Crystal, Symmetry, Functional, Result
Y₂Be₂GeO₇, "P4̄2₁m, No. 113", hybrid DFT (HSE06), theoretical Eg^dir 6.44 eV; theoretical E_gap with SO coupling 6.42 eV
Li2MnBr5, Cm, hybrid DFT (HSE06), theoretical Eg^dir 1.68 eV
BiScTe₃, "R3m, No. 160", GW (G₀W₀@r2SCAN), theoretical Eg^dir 1.45 eV; Z factor at the valence band edge 0.76; CBM quasiparticle weight Z 0.74
Na₄Ge₂Se₅, "P1̄, No. 2", hybrid DFT (HSE06), theoretical Eg^dir 2.82 eV; theoretical E_gap with SO coupling 2.69 eV
C₁₀H₈Cl₂O₃, "Cc, No. 9", hybrid DFT (HSE06), theoretical Eg^dir 4.06 eV; theoretical E_gap with SO coupling 3.72 eV
BaAuScTe₃, "P2₁/m, No. 11", r2SCAN+rVV10, theoretical Eg^dir 0.46 eV; theoretical E_gap with SO coupling 0.20 eV
NpSnCl₆, "R3̄, No. 148", hybrid DFT (HSE06), theoretical Eg^dir 2.54 eV
TlCd(NO₂)₃, "R3, No. 146", hybrid DFT (HSE06), theoretical Eg^dir 3.89 eV; theoretical E_gap with SO coupling 3.67 eV; theoretical spin-orbit-corrected direct band-gap energy 3.69 eV